K6MnTe4 (P63mc), neutral Mn-on-Te antisite (7-fold site), 44-atom cell, from the pure elements by DFT-r2SCAN => defect formation energy 6.19 eV
ordered Sn0.25Si0.75 (Cm), neutral Cu(i), 40-atom supercell, Sn-rich conditions by DFT-HSE06 (remark: doubtful: it includes the strain energy of another functional's geometry) => defect formation energy 1.40 eV
Mg3Pt2Au (P4/mmm), neutral Mg(Au), relative to the pure elements, supercell of 54 atoms by r2SCAN+SOC (remark: doubtful: it includes the strain energy of another functional's geometry) => defect formation energy 0.77 eV
BeCd2Zn5Te8 (R3m), neutral V(Te) (site 6 of 8), relative to the pure elements, supercell of 48 atoms by DFT-HSE06 (remark: doubtful: it includes the strain energy of another functional's geometry) => defect formation energy 3.43 eV
Pb7S5Se2 (R-3m), neutral V(S) (site 3 of 3), relative to the pure elements, supercell of 42 atoms by DFT-r2SCAN => defect formation energy 2.51 eV
CdHg2S2Se (C2), neutral Cd(i), relative to the pure elements, supercell of 24 atoms by r2SCAN+rVV10 (remark: doubtful: it includes the strain energy of another functional's geometry) => defect formation energy 1.26 eV
Rb2TcF6 (P-3m1), neutral Rb vacancy, 27-atom cell, from the pure elements by DFT-PBEsol => defect formation energy 3.23 eV
CaLaGaSi (Amm2), neutral He interstitial, 28-atom cell, from the pure elements by r2SCAN+D3(BJ)-ATM (remark: doubtful: it includes the strain energy of another functional's geometry) => defect formation energy 0.94 eV
Si (C2/m), neutral Si vacancy (site 2 of 3), 54-atom cell, from the pure elements by spline MEAM (force field) => defect formation energy 2.92 eV
In3Ga3AlAs7 (P1), neutral V(As) (site 4 of 7), relative to the pure elements, supercell of 28 atoms by DFT-r2SCAN => defect formation energy 3.16 eV
La8Sb5Te (I-4), neutral La vacancy (site 1 of 2), 28-atom cell, from the pure elements by DFT-r2SCAN => defect formation energy 1.52 eV
Si4C (C2/m), neutral V(Si) (site 3 of 4), 30-atom supercell, Si-rich conditions by DFT-PBEsol => defect formation energy 0.38 eV
Ge6Si5C (Pm), neutral V(Si) (site 1 of 5), relative to the pure elements, supercell of 72 atoms by DFT (LDA) (remark: doubtful: it includes the strain energy of another functional's geometry) => defect formation energy 1.89 eV
LiTaCoAl (F-43m), neutral Li(Ta), relative to the pure elements, supercell of 32 atoms by vdW-DF2 (remark: doubtful) => defect formation energy 1.30 eV
MgCd5Te6 (P2), neutral Mg(i), relative to the pure elements, supercell of 24 atoms by MS-PBEl (remark: doubtful: it includes the strain energy of another functional's geometry) => defect formation energy 1.70 eV
Cd4Zn4S5Te3 (P3m1), neutral Zn(Te) (next to 3 Cd and 1 Zn), relative to the pure elements, supercell of 48 atoms by DFT-PBEsol => defect formation energy 1.85 eV
Zr2Ti3NbN6 (Pm), neutral Zr(Ti) (site 1 of 3), relative to the pure elements, supercell of 24 atoms by DFT-r2SCAN => defect formation energy 0.11 eV
Hf4SnC2Bi (P-6m2), neutral Bi-on-Sn antisite, 32-atom cell, from the pure elements by MS-B86bl (remark: doubtful: it includes the strain energy of another functional's geometry) => defect formation energy 0.66 eV
NbCl2I2 (Immm), neutral I(Cl), relative to the pure elements, supercell of 40 atoms by HSE06+D3(BJ) (remark: doubtful: it includes the strain energy of another functional's geometry) => defect formation energy 0.84 eV
ordered Sn0.5Ge0.5 (P2_1), neutral V(Ge) (site 1 of 3), 24-atom supercell, Sn-rich conditions by PBEsol+SOC (remark: doubtful: it includes the strain energy of another functional's geometry) => defect formation energy 1.38 eV
BaAg3In4 (P4/mmm), neutral Ag vacancy (8-fold site), 32-atom cell, from the pure elements by MACE-MPA-0 (machine-learned potential) => defect formation energy 0.50 eV
YNiBi (I-4m2), neutral Ni(Bi), referenced to the elemental phases, 24 atoms per supercell, biaxial ε∥ = +2% in (001) by PET-OMat-S (machine-learned potential) => defect formation energy 2.88 eV
AlBAs2 (R3m), neutral V(Al) (site 2 of 2), relative to the pure elements, supercell of 72 atoms by AM05 (remark: doubtful: it includes the strain energy of another functional's geometry) => defect formation energy 1.00 eV
Sc2InGaO6 (R3), neutral V(Sc) (site 2 of 2), relative to the pure elements, supercell of 40 atoms by PET-OMat-S+D3(BJ) (machine-learned potential) => defect formation energy 13.46 eV